Simulation summary

La2YLuO4Te2 (space group Amm2, No. 38); r2SCAN; volume 20.5 Å³/atom
ZrTi2VN4 (space group R-3m, No. 166), S(N) (next to 3 Ti and 3 Zr), 1 in 16; r2SCAN; DOS near EF (about ±0.4 eV) 0.476 states/eV per atom; spin polarisation near the Fermi level 23.84 %; total spin magnetic moment of the cell 5.107 μ_B; highest spin moment of any atom 1.542 μ_B
ordered Hf0.25Ti0.75ZrO (space group P3m1, No. 156); MACE-MPA-0 (machine-learned potential); C44 78.61 GPa; max. Γ phonon freq. (computed cell) 362.7 cm-1; ΔE_mix vs. P3m1 HfZrO and P3m1 TiZrO -1.020 meV atom⁻¹; Poisson's ratio (Voigt–Reuss–Hill average) 0.318; vL (polycrystal) 6.360 km/s; transverse sound velocity vt of the polycrystalline aggregate 3.283 km/s
HfTiRh2Si2 (space group Pmn21); vdW-DF-cx; DOS near EF (about ±0.4 eV) 0.682 states/eV per atom; ΔE_mix vs. Pnma TiRhSi and Pnma HfRhSi 6.05 meV atom⁻¹
CaY2Cu6 (space group P6/mmm, No. 191), neutral V(Y), 27-atom cell, from the pure elements; HSE06 (remark: doubtful: it includes the strain energy of another functional's geometry); E_f 2.82 eV
MgCu6Al (space group P-6m2, No. 187), neutral V(Cu) (site 1 of 2), 24-atom cell, from the pure elements; PBEsol; E_f 0.89 eV
RuSn4 (space group Ccce), (110) surface, 10.9 Å film; r2SCAN (remark: doubtful: the cells may differ in a second way, such as a distortion that only some of them made, so their differences needn't come from the stated change); DOS near EF (about ±0.2 eV) 0.492 states/eV per atom
OsGa2(001) slab (space group Fddd, No. 70), 10.9 Å film; r2SCAN; surface energy per unit area 1.97 J/m²